1. amorphous Si3N4 with surface densities of 4.3 NH2 and 4.3 NH per nm², reaction [C5H7O2]* + Mo(MeCp)(CO)2(NO) → [C5H7O2]Mo(MeCp)(CO)(NO)* + CO (Mo(MeCp)(CO)2(NO) = dicarbonyl(methylcyclopentadienyl)(nitrosyl)molybdenum) at a full inhibitor layer of acetylacetone (enol) (bound by Hacac + NH2* → C5H7O2* + NH3; 3.4 per nm²), less one molecule per cell,, in-plane cell area 1.16 nm², pressure of the gas 10 Pa: transition-state theory on rev-vdW-DF2//r²SCAN+rVV10 (remark: not checked against measurements; an unconfirmed saddle; its edge-sharing tetrahedra may be unusually reactive; one patch of a glass that a learned potential made; the slab has a lower form; with estimated vibrations) activation energy for reaction out of the adsorbed state from the Arrhenius equation at 250 °C 1.64 eV, log10(k/s⁻¹) from the adsorbed state at 250 °C -2.7, log10 of the reverse rate constant in s⁻¹ at 250 °C 5.8, lg of the reactive collision probability at the surface at 250 °C -14.7
2. CoSi2 (Fm-3m, no. 225), suspended 0.6 nm diameter [100]-oriented nanowire, wire stoichiometry Co4Si8, 12 atoms in the 1D unit cell, temperature 300 K, axial current flow: r²SCAN (remark: not checked against measurements; partly reconstructed from the ideal cut; magnetic here, unlike the bulk, perhaps spuriously) ballistic quantum conductance at ΔEF = -0.2 eV 1.23 G₀, ballistic quantum conductance at ΔEF = -0.1 eV 0.518 G₀, ballistic quantum conductance at ΔEF = +0.1 eV 0.526 G₀, ballistic quantum conductance at ΔEF = +0.2 eV 0.959 G₀
3. W (Pm-3n, no. 223), Ru dissolved: PBEsol on r²SCAN geometries (remark: the same calculation in r2SCAN missed its lab check) equilibrium interstitial diffusion activation energy Q, measured from its lowest-energy site 7.40 eV
4. SiO2(101) (α-cristobalite, single SiOH: 4.9 nm⁻²), C atom (in C12H33N4Ti; bonded to 3 H and C; one of 4 alike) of reacted Ti(NEtMe)4 (turned into C12H33N4Ti (with H from the slab, on O)), surface coverage 0.61 nm⁻²: r²SCAN on r²SCAN+rVV10 geometries (remark: other products may be lower) Bader charge on C in the ground state 0.00 e, atoms-in-molecules (AIM) charge on C with the core vacancy present and its charge counted -1.08 e, core-hole-induced increase in the adsorbate's Bader electron count (overestimates CT) 0.07, spread of initial-state C 1s binding-energy shifts over like sites (maximum minus minimum) 0.24 eV
5. CH3CHC* → CH2CHC* + H* on Mo(110): rev-vdW-DF2 TS C···H distance (bond cleavage) 1.55 Å, magnitude of the TS imaginary frequency with the slab atoms held fixed 935 cm-1, q_Bader(ads) at the TS -1.22 e, ZPE correction to Ea,fwd -0.13 eV
6. one Mo atom on a perfect, vacancy-free 1H-MoSe2 ML sheet (freestanding), at the energy maximum along the penetration reaction coordinate: r²SCAN+rVV10 absolute out-of-plane displacement from the sheet mid-plane 2.29 Å, Bader partial charge of molybdenum 0.72 e, μ_Mo (Hirshfeld) 1.46 μ_B, N↑ − N↓ 2 μ_B, minimum Mo–Se distance 2.38 Å, shortest Mo–Mo interatomic distance 2.44 Å
7. amorphous In-Zn oxide (In:Zn = 1:3), In atom (neighbours O at 2.09, 2.14, 2.20, 2.21 and 2.41 Å; nearest metal Zn at 3.12 Å; 2.09 Å from the defect) at an O vacancy (charge +1; the missing O was bonded to 2 In and 2 Zn; nearest metals Zn at 1.8 Å, In at 2.1 Å, Zn at 2.2 Å, In at 2.9 Å and Zn at 3.0 Å): LAK on r²SCAN geometries (remark: a learned potential made the glass; it may ionize in a larger cell; this form is never the stable one in HSE06) Ns↑ − Ns↓ in the atom's PAW sphere 0.038 electrons, atomic p spin population (PAW sphere) 0.033 electrons, nd↑ − nd↓ in the atom's PAW sphere 0.008 electrons
8. an O vacancy holding one H in amorphous In-Ga-Zn oxide (In:Ga:Zn = 3:2:1), charge -1, with H bonded to Ga at 1.62 Å, Zn at 1.66 Å, and 2.45 Å from the nearest O: r²SCAN (remark: a learned potential made the glass; this method's wavenumbers just missed their lab check) frequency of the highest harmonic H mode 1947 cm-1, Bader net charge on hydrogen -0.48 e